[optB88-vdW] monoclinic CdSe2Te3Zn4 [Cm]: hole mass (harmonic mean over directions) = 0.170 m_e
[BEEF-vdW] monoclinic As2O3 [C2]: hole mass (harmonic mean over directions) = 1.369 m_e
[rev-vdW-DF2] monoclinic Ge2SSeSn2Te2 [Pm]: hole mass (harmonic mean over directions) = 0.220 m_e, energy of mixing from SnGeSTe and SnGeSeTe in the Pm structure = 5.392 meV/atom
[r2SCAN meta-GGA] tetragonal CdCu2S4Si [I-42m]: hole mass (harmonic mean over directions) = 0.620 m_e
[HSE06 hybrid DFT] CaPbGeO4 [Fdd2]: hole mass (harmonic mean over directions) = 1.373 m_e, highest zone-centre vibration of the computed cell = 765.0 cm⁻¹
[rMS-RPBEl] rhombohedral Br4H4O3SZr4 [R3m]: hole mass (harmonic mean over directions) = 2.022 m_e
[DFT (PBEsol)] PbCl2F [I4/mmm]: hole mass (harmonic mean over directions) = 0.521 m_e, highest zone-centre vibration of the computed cell = 397.7 cm⁻¹
[DFT (PBEsol)] BaCrO4 [Cmcm] (remark: doubtful): hole mass (harmonic mean over directions) = 6.192 m_e
[rMS-RPBEl] cubic CsN4RbV2 [F-43m] (remark: doubtful): hole mass (harmonic mean over directions) = 0.290 m_e
[DFT (PBEsol)] trigonal AlGaO6Si2 [P31m]: hole mass (harmonic mean over directions) = 0.689 m_e, energy of mixing from GaSiO3 and AlSiO3 in the P-31m structure = -18.08 meV/atom
[WC] orthorhombic Cd4HgS5 [Imm2]: hole mass (harmonic mean over directions) = 0.232 m_e, shear modulus (Hill average) = 15.62 GPa, Young's modulus (Hill average) = 43.25 GPa, Poisson's ratio (Hill average) = 0.384, longitudinal speed of sound in a polycrystal = 3.935 km/s
[DFT-LDA] triclinic Cl2GaI2Y [P-1]: hole mass (harmonic mean over directions) = 0.640 m_e, energy of mixing from YGaI4 and YGaCl4 in the C2/m structure = 9.802 meV/atom